First-principles data

At the r²SCAN+rVV10 level, ReTe₂Cl₁₂ [P-1] shows an incompressibility of 15 GPa.
According to DFT (r2SCAN), La₃Ru₇ [P321] has a magnetic moment of 0.0 μB/atom.